YO₂F (P6̄m2) by r²SCAN+rVV10 -> heat of formation -2.7 eV/atom
NaGa4N4H (P3m1) by HSE06 -> heat of formation -0.5 eV/atom
Ni₃Sr₂O₈ (C2/m) by r²SCAN+U -> heat of formation -1.5 eV/atom
TiFe₅O₉ (Cc) by r2SCAN -> heat of formation -2.0 eV/atom
Zn₂Cu₃Fe₃ (P4/mmm) by r2SCAN -> heat of formation 0.0 eV/atom
TaCoNiB2 (I-4m2) by r2SCAN -> heat of formation -0.5 eV/atom
CoFeB₂ (Pmn2₁) by r2SCAN -> heat of formation -0.2 eV/atom
Ga₃CaN₃ (R3m) by r2SCAN -> heat of formation -0.7 eV/atom
HfTiCuAl5 (Pmm2) by r2SCAN -> heat of formation -0.4 eV/atom
Bi2SnS4 (R-3m) by r2SCAN -> heat of formation -0.4 eV/atom
CrB₃ (R3̄m) by r2SCAN -> heat of formation -0.2 eV/atom
LiNiCrP₂O₈ (Cm) by r²SCAN+U -> heat of formation -2.3 eV/atom
InCd (P6₃/mmc) by r²SCAN+rVV10 -> heat of formation 0.1 eV/atom
TiPt₃O₈ (R3̄m) by optB86b-vdW -> heat of formation -1.1 eV/atom
CdInSbTe (R3m) by r2SCAN -> heat of formation -0.4 eV/atom
ZnLaBa₂Te₂ (P3̄m1) by r2SCAN -> heat of formation -1.3 eV/atom